DFT results

Formula & Space group & Method & Result \\
\hline
tetragonal EuK2P4O12 & I-4 & DFT-r2SCAN & ⟨q$_{Bader}$⟩(K) 0.89 e; ⟨q$_{Bader}$⟩(Eu) 1.69 e; ⟨q$_{Bader}$⟩(P) 3.85 e; ⟨q$_{Bader}$⟩(O) -1.57 e \\
Pt$_{5}$SiBi & P4/mmm & DFT-r2SCAN & ⟨q$_{Bader}$⟩(Pt) -0.54 e; ⟨q$_{Bader}$⟩(Si) 1.72 e; ⟨q$_{Bader}$⟩(Bi) 1.00 e \\
Ca$_{2}$ZnP$_{2}$ & P2$_{1}$/c & DFT-r2SCAN & ⟨q$_{Bader}$⟩(Ca) 1.44 e; ⟨q$_{Bader}$⟩(Zn) 0.45 e; ⟨q$_{Bader}$⟩(P) -1.66 e \\
Ba$_{3}$CoMn$_{2}$O$_{9}$ & C2/m & r²SCAN+U & ⟨q$_{Bader}$⟩(Ba) 1.62 e; ⟨q$_{Bader}$⟩(Co) 1.60 e; ⟨q$_{Bader}$⟩(Mn) 1.97 e; ⟨q$_{Bader}$⟩(O) -1.16 e \\
La$_{5}$MgIn$_{4}$ & P4/mmm & DFT-r2SCAN & ⟨q$_{Bader}$⟩(La) 1.12 e; ⟨q$_{Bader}$⟩(Mg) -0.54 e; ⟨q$_{Bader}$⟩(In) -1.26 e \\
Ti$_{4}$Mn$_{2}$Ga$_{5}$ & P2/m & DFT-r2SCAN & ⟨q$_{Bader}$⟩(Ti) 1.04 e; ⟨q$_{Bader}$⟩(Mn) -0.39 e; ⟨q$_{Bader}$⟩(Ga) -0.67 e \\
SrCa3Sn2 & Pmc21 & DFT-r2SCAN & ⟨q$_{Bader}$⟩(Sr) 1.32 e; ⟨q$_{Bader}$⟩(Ca) 1.32 e; ⟨q$_{Bader}$⟩(Sn) -2.64 e \\
CoAlTeO$_{6}$ & C2/c & r²SCAN+U & ⟨q$_{Bader}$⟩(Co) 1.84 e; ⟨q$_{Bader}$⟩(Al) 2.59 e; ⟨q$_{Bader}$⟩(Te) 3.45 e; ⟨q$_{Bader}$⟩(O) -1.31 e \\
Tl2Nb3Br9 & C2/m & r²SCAN+rVV10 & ⟨q$_{Bader}$⟩(Tl) 0.70 e; ⟨q$_{Bader}$⟩(Nb) 1.23 e; ⟨q$_{Bader}$⟩(Br) -0.57 e \\
SrCePd$_{2}$Sn$_{4}$ & Amm2 & DFT-r2SCAN & ⟨q$_{Bader}$⟩(Sr) 1.40 e; ⟨q$_{Bader}$⟩(Ce) 1.52 e; ⟨q$_{Bader}$⟩(Pd) -1.01 e; ⟨q$_{Bader}$⟩(Sn) -0.23 e \\
Mn$_{2}$Ga$_{2}$Ge & C2/m & DFT-r2SCAN & ⟨q$_{Bader}$⟩(Mn) 0.32 e; ⟨q$_{Bader}$⟩(Ga) -0.06 e; ⟨q$_{Bader}$⟩(Ge) -0.52 e \\
Ca$_{3}$Y$_{2}$UN$_{6}$ & C2/m & DFT-r2SCAN & ⟨q$_{Bader}$⟩(Ca) 1.45 e; ⟨q$_{Bader}$⟩(Y) 1.99 e; ⟨q$_{Bader}$⟩(U) 2.44 e; ⟨q$_{Bader}$⟩(N) -1.80 e \\
ScHfTaO6 & P42nm & DFT-r2SCAN & ⟨q$_{Bader}$⟩(Sc) 2.15 e; ⟨q$_{Bader}$⟩(Hf) 2.75 e; ⟨q$_{Bader}$⟩(Ta) 3.07 e; ⟨q$_{Bader}$⟩(O) -1.33 e \\
C$_{18}$H$_{13}$Cl$_{2}$NO$_{2}$ & P$\bar{1}$ & r²SCAN+rVV10 & ⟨q$_{Bader}$⟩(C) 0.18 e; ⟨q$_{Bader}$⟩(H) 0.07 e; ⟨q$_{Bader}$⟩(O) -1.18 e; ⟨q$_{Bader}$⟩(N) -1.29 e; ⟨q$_{Bader}$⟩(Cl) -0.24 e \\
La$_{2}$YPt$_{2}$AgIn$_{3}$ & Amm2 & DFT-r2SCAN & ⟨q$_{Bader}$⟩(La) 1.49 e; ⟨q$_{Bader}$⟩(Y) 1.73 e; ⟨q$_{Bader}$⟩(Pt) -1.71 e; ⟨q$_{Bader}$⟩(Ag) -0.85 e; ⟨q$_{Bader}$⟩(In) -0.15 e \\
La2RhIr4Ge3 & P-4m2 & DFT-r2SCAN & ⟨q$_{Bader}$⟩(La) 1.65 e; ⟨q$_{Bader}$⟩(Rh) -0.24 e; ⟨q$_{Bader}$⟩(Ir) -0.97 e; ⟨q$_{Bader}$⟩(Ge) 0.27 e \\
Y$_{8}$BTe$_{3}$Se$_{3}$ & R$\bar{3}$m & r²SCAN+rVV10 & ⟨q$_{Bader}$⟩(Y) 1.58 e; ⟨q$_{Bader}$⟩(B) -2.62 e; ⟨q$_{Bader}$⟩(Te) -1.57 e; ⟨q$_{Bader}$⟩(Se) -1.77 e \\
orthorhombic silicon disulfide & - & r²SCAN+rVV10 & ⟨q$_{Bader}$⟩(Si) 2.71 e; ⟨q$_{Bader}$⟩(S) -1.36 e \\
CdSnSbAs & Cc & r²SCAN+rVV10 & ⟨q$_{Bader}$⟩(Cd) 0.45 e; ⟨q$_{Bader}$⟩(Sn) 0.61 e; ⟨q$_{Bader}$⟩(Sb) -0.37 e; ⟨q$_{Bader}$⟩(As) -0.68 e \\
Ba$_{6}$Pd$_{3}$O & Cmc2$_{1}$ & DFT-r2SCAN & ⟨q$_{Bader}$⟩(Ba) 1.11 e; ⟨q$_{Bader}$⟩(Pd) -1.72 e; ⟨q$_{Bader}$⟩(O) -1.48 e \\
tetragonal iron(II) sulfide & - & r²SCAN+rVV10 & ⟨q$_{Bader}$⟩(Fe) 0.90 e; ⟨q$_{Bader}$⟩(S) -0.90 e \\
Tl$_{2}$CaF$_{8}$ & C2/m & DFT-r2SCAN & ⟨q$_{Bader}$⟩(Tl) 1.98 e; ⟨q$_{Bader}$⟩(Ca) 1.71 e; ⟨q$_{Bader}$⟩(F) -0.71 e \\
La$_{5}$Pd$_{2}$O$_{12}$ & C2/m & DFT-r2SCAN & ⟨q$_{Bader}$⟩(La) 2.15 e; ⟨q$_{Bader}$⟩(Pd) 1.54 e; ⟨q$_{Bader}$⟩(O) -1.15 e \\
Rb3K2AtO6 & C2/m & DFT-r2SCAN & ⟨q$_{Bader}$⟩(Rb) 0.84 e; ⟨q$_{Bader}$⟩(K) 0.83 e; ⟨q$_{Bader}$⟩(At) 3.21 e; ⟨q$_{Bader}$⟩(O) -1.23 e \\